DFT results

r²SCAN+rVV10 run on beryllium titanium nitride BeTiN2 (I-42d) finished: calculated density = 3.59 g/cm^3, atomization energy per atom = 5.99 eV atom⁻¹
r²SCAN+U run on chromium vanadium oxide Cr5VO10 (P-1) finished: calculated density = 4.92 g/cm^3
r²SCAN+rVV10 run on cesium strontium yttrium arsenide CsSr4YAs4 (P2_1/c) finished: calculated density = 4.43 g/cm^3, energy relative to competing phases = 112 meV/atom, atomization energy per atom = 3.75 eV atom⁻¹
r2SCAN run on intermetallic Nb3Cu (Pm-3n) finished: calculated density = 8.55 g/cm^3, energy relative to competing phases = 75 meV/atom, atomization energy per atom = 5.73 eV atom⁻¹, Fermi-level density of states = 1.29 per eV per atom
r²SCAN+rVV10 run on Cu2PF (P1) finished: calculated density = 5.44 g/cm^3, energy relative to competing phases = 72 meV/atom, atomization energy per atom = 4.02 eV atom⁻¹, Fermi-level density of states = 0.26 per eV per atom
r²SCAN+rVV10 run on copper cobalt selenide CuCo2Se3 (P-3m1) finished: calculated density = 6.64 g/cm^3, energy relative to competing phases = 90 meV/atom, atomization energy per atom = 3.94 eV atom⁻¹, Fermi-level density of states = 0.45 per eV per atom
r²SCAN+rVV10 run on Ge2Se5 (I4_1/acd) finished: calculated density = 4.25 g/cm^3, energy relative to competing phases = 48 meV/atom, atomization energy per atom = 3.30 eV atom⁻¹
r2SCAN run on α-LiAlO2 (R-3m) finished: calculated density = 3.42 g/cm^3, energy relative to competing phases = -82 meV/atom, atomization energy per atom = 5.68 eV atom⁻¹; vs observed: density = 3.4 g/cm³ (α, theoretical density)
r2SCAN run on titanium niobium carbide Ti2Nb3C (C2) finished: calculated density = 6.88 g/cm^3, energy relative to competing phases = 33 meV/atom, atomization energy per atom = 6.39 eV atom⁻¹, Fermi-level density of states = 0.93 per eV per atom
r²SCAN+rVV10 run on bismuth indium telluride Bi2InTe3 (P2/m) finished: calculated density = 7.59 g/cm^3, energy relative to competing phases = 32 meV/atom, atomization energy per atom = 2.81 eV atom⁻¹, Fermi-level density of states = 0.17 per eV per atom
r²SCAN+U run on copper nickel oxide CuNi2O3 (C2/c) finished: calculated density = 6.78 g/cm^3, energy relative to competing phases = 41 meV/atom
r²SCAN+rVV10 run on Ga3CrTe6 (P-31m) finished: calculated density = 5.68 g/cm^3, energy relative to competing phases = 14 meV/atom, atomization energy per atom = 3.17 eV atom⁻¹
r2SCAN run on RaOs2O6 (P-1) finished: calculated density = 10.00 g/cm^3, atomization energy per atom = 5.52 eV atom⁻¹
r²SCAN+rVV10 run on silver bismuth ruthenium oxide AgBiRuO4 (Pmna) finished: calculated density = 7.92 g/cm^3, energy relative to competing phases = 128 meV/atom, atomization energy per atom = 4.36 eV atom⁻¹
r²SCAN+rVV10 run on Ga2RuOS2 (Pc) finished: calculated density = 4.95 g/cm^3, energy relative to competing phases = 135 meV/atom
r2SCAN run on Sr3HfO5 (C2) finished: calculated density = 6.05 g/cm^3, energy relative to competing phases = 43 meV/atom, atomization energy per atom = 6.19 eV atom⁻¹
r2SCAN run on yttrium molybdenum oxide Y2MoO5 (P-1) finished: calculated density = 5.66 g/cm^3, energy relative to competing phases = 10 meV/atom, atomization energy per atom = 6.77 eV atom⁻¹
r²SCAN+rVV10 run on copper chromium selenide Cu4CrSe5 (P-3m1) finished: calculated density = 5.84 g/cm^3, energy relative to competing phases = 58 meV/atom, atomization energy per atom = 3.69 eV atom⁻¹, Fermi-level density of states = 0.59 per eV per atom
r2SCAN run on InGe3N3 (Pm) finished: calculated density = 5.74 g/cm^3, energy relative to competing phases = 69 meV/atom, atomization energy per atom = 4.11 eV atom⁻¹, Fermi-level density of states = 0.09 per eV per atom
r²SCAN+rVV10 run on ruthenium oxide RuO3 (P2_12_12) finished: calculated density = 5.11 g/cm^3, energy relative to competing phases = 54 meV/atom, atomization energy per atom = 4.71 eV atom⁻¹, Fermi-level density of states = 0.15 per eV per atom
r2SCAN run on strontium silver niobium oxide SrAgNbO4 (Pc) finished: calculated density = 5.70 g/cm^3, energy relative to competing phases = 25 meV/atom, atomization energy per atom = 5.73 eV atom⁻¹
r2SCAN run on nickel aluminum zirconium nitride Ni2AlZr2N5 (Pm) finished: calculated density = 4.87 g/cm^3, energy relative to competing phases = 107 meV/atom, atomization energy per atom = 5.89 eV atom⁻¹
r²SCAN+rVV10 run on indium aluminum selenide InAlSe3 (Cmc2_1) finished: calculated density = 4.90 g/cm^3, atomization energy per atom = 3.74 eV atom⁻¹
r²SCAN+rVV10 run on IrSbTe4 (P-1) finished: calculated density = 7.89 g/cm^3, energy relative to competing phases = 82 meV/atom, atomization energy per atom = 3.56 eV atom⁻¹
r²SCAN+rVV10 run on In2Sn2S5 (P-3m1) finished: calculated density = 4.70 g/cm^3, energy relative to competing phases = 76 meV/atom, atomization energy per atom = 3.65 eV atom⁻¹, Fermi-level density of states = 0.19 per eV per atom
r2SCAN run on magnesium aluminum zirconium nitride MgAl2ZrN4 (R-3m) finished: calculated density = 4.18 g/cm^3, energy relative to competing phases = 185 meV/atom, atomization energy per atom = 5.65 eV atom⁻¹
r2SCAN run on Sr2Nb2O5 (Cmcm) finished: calculated density = 5.74 g/cm^3, energy relative to competing phases = 53 meV/atom, atomization energy per atom = 6.27 eV atom⁻¹, Fermi-level density of states = 0.26 per eV per atom
r2SCAN run on CoGaAl (I4/mmm) finished: calculated density = 5.84 g/cm^3, energy relative to competing phases = 125 meV/atom, atomization energy per atom = 3.95 eV atom⁻¹, Fermi-level density of states = 0.28 per eV per atom
r2SCAN run on indium boride In6B (Pmmn) finished: calculated density = 6.97 g/cm^3, atomization energy per atom = 2.88 eV atom⁻¹, Fermi-level density of states = 0.37 per eV per atom
r2SCAN run on titanium niobium boride TiNb3B8 (P6/mmm) finished: calculated density = 6.31 g/cm^3, energy relative to competing phases = 0 meV/atom, atomization energy per atom = 6.98 eV atom⁻¹, Fermi-level density of states = 0.25 per eV per atom
r2SCAN run on MnFeB (Cmcm) finished: calculated density = 6.88 g/cm^3, energy relative to competing phases = 53 meV/atom, atomization energy per atom = 4.95 eV atom⁻¹, Fermi-level density of states = 0.23 per eV per atom
r²SCAN+rVV10 run on Cs2ErInBr6 (C2/c) finished: calculated density = 4.62 g/cm^3, energy relative to competing phases = 18 meV/atom